Relaxed structures from a DFT study of the ligand transfer F* + Si(CH3)4 → CH3* + SiF(CH3)3, which hands CH3 to a top In atom (originally bonded to 6 F) on InF3(01-12)

They can include metastable forms and reference structures, such as a clean host or a free molecule. Learned potentials proposed many of the starting structures, and made any amorphous part.

A slab (C4F72H12In24Si), relaxed in r2SCAN+rVV10 with the first 24 atoms held:
113
Lattice="11.4597 0 0 5.7299 10.2496 0 0 0 27.5" pbc="T T F"
F 4.925 1.24 6.003
F 10.655 1.24 6.003
F 7.801 6.435 6
F 13.531 6.436 6
F 10.554 8.828 6.565
F 16.284 8.828 6.565
F 7.689 9.105 6.56
F 13.419 9.105 6.56
F 5.389 3.709 6.727
F 11.118 3.709 6.727
F 2.524 3.971 6.723
F 8.254 3.971 6.723
In 0.406 0.037 7.272
In 6.136 0.037 7.272
F 1.966 1.437 7.312
F 7.696 1.437 7.312
In 3.796 2.465 7.317
In 9.526 2.465 7.317
In 6.662 5.218 7.319
In 12.392 5.218 7.319
F 4.825 6.239 7.313
F 10.555 6.239 7.314
In 9 7.645 7.278
In 14.73 7.645 7.277
F 4.715 0.985 8.475
F 10.482 1.043 8.5
F 7.561 6.712 8.464
F 13.294 6.7 8.47
F 15.381 8.366 9.112
F 12.479 9.553 9.109
F 3.697 3.332 9.208
F 9.492 3.435 9.15
F 12.347 4.237 9.156
F 6.628 4.298 9.185
F 9.62 8.33 9.152
F 6.77 9.64 9.167
F 8.719 0.888 10.501
F 11.551 6.688 10.487
F 5.873 6.755 10.54
F 3.02 0.865 10.618
F 5.98 1.762 10.64
F 8.816 5.892 10.64
F 14.571 5.879 10.557
F 11.758 1.739 10.724
In 9.872 2.542 10.973
In 12.721 5.072 11.015
In 4.114 2.547 11.101
In 6.968 5.081 11.101
In 9.823 7.625 11.132
In 15.542 7.639 11.077
In 12.677 10.234 11.078
In 6.99 10.22 11.216
F 13.665 8.444 11.4
F 8.129 3.444 11.633
F 5.132 4.272 11.596
F 8.008 8.477 11.624
F 10.887 9.334 11.59
F 16.619 9.342 11.561
F 10.955 4.175 11.681
F 2.352 3.462 11.756
F 10.005 1.698 12.884
F 13.02 5.928 12.89
F 7.118 0.668 13.029
F 4.388 1.736 12.992
F 7.221 5.923 12.998
F 4.352 6.82 12.977
F 10.151 6.852 13.043
F 1.56 0.629 13.197
F 14.865 9.236 13.626
F 6.48 3.443 13.731
F 12.104 3.413 14.19
F 9.3 9.171 14.283
F 3.701 4.152 14.435
F 6.122 8.832 14.448
F 12.201 8.407 14.474
In 10.347 2.474 14.719
F 9.088 4.077 14.744
In 13.312 5.012 14.689
In 4.972 2.499 14.829
In 4.411 7.822 14.807
In 7.192 5.054 14.874
In 13.378 10.039 14.85
In 10.328 7.524 15.014
In 7.656 10.208 15.181
F 11.507 5.776 15.367
F 8.707 1.48 15.474
F 5.685 6.343 15.536
F 8.51 6.497 15.54
F 14.346 6.574 15.5
F 6.016 0.854 15.574
F 3.243 1.699 15.568
F 11.578 1.211 15.672
F 14.756 9.065 16.137
F 6.108 3.747 16.159
F 13.33 4.126 16.708
H 10.375 4.236 16.807
F 10.634 8.091 16.875
H 7.42 8.406 17.165
C 7.717 9.453 17.185
H 10.754 2.56 17.406
C 10.743 3.629 17.642
H 8.734 9.531 17.562
H 7.02 10.026 17.794
H 11.948 6.629 17.976
Si 12.44 4.213 18.127
H 10.025 3.766 18.455
H 1.989 2.058 18.718
C 12.507 5.974 18.651
H 13.542 6.322 18.694
C 1.858 3.016 19.226
H 2.846 3.387 19.507
H 12.078 6.085 19.651
H 12.752 2.837 20.143
